{"compound": "Cd4Zn3SeTe6", "space_group": "R3m", "method": "DFT (PBE)", "volume [Å³/atom]": 32.5}
{"compound": "Nb2CGe MAX phase", "space_group": "P63/mmc", "method": "PET-OMat-S (machine-learned potential)", "lowest optical phonon at the zone centre (negative if imaginary) [cm⁻¹]": 91.46}